formula	symmetry	case	method	remark	effective mass of electrons [m_0]
P2PbSn	R3m	-	LDA	doubtful: the gap is so narrow that the bands may be inverted	0.35
Ba2O7Ta2	Fd-3m	-	PBE	-	0.80
Sr2AlBiO6	Fm-3m	at 6 GPa	rev-vdW-DF2	-	0.21
Li2SrGeS4	I-42m	-1.6% biaxial strain in the (001) plane	LDA	-	0.39
AgO2Sc	R3m	-	LDA	-	0.46
InGaO3	R-3	at 8 GPa	LDA	-	0.20
CdH6Pt	R-3	under 3 GPa pressure	LDA	-	0.39
Mo3O12W	Pm	+1.5% biaxial strain in (001), no Poisson relaxation	r2SCAN+rVV10	-	1.14
TaNbO5	P21/m	-0.8% biaxial strain in the (001) plane	PBE	-	0.60
O9Pb3Sn2Zr	P4/mmm	using the Pb3ZrTi2O9 cell parameters	PBEsol	-	0.28
CuAlW2O8	P2	-	LAK	-	2.26
AlAs3Ga3Sb	Cm	under uniaxial strain of -1.6% in the [001] direction	LDA	doubtful: the gap is so narrow that the bands may be inverted	0.03
Al5As6Ga	Pmm2	-	PBE	-	0.11
Al2As5Ga2In	Cm	biaxially strained by +1% in the (001) plane	r²SCAN	-	0.08
Sn2ZrTiO6	Pmm2	-	PBE	doubtful	0.34
zinc-blende GeSi	-	under uniaxial strain of +1% in the [111] direction	LDA	doubtful: the k-points may have missed a band edge, or a crossing of bands	0.28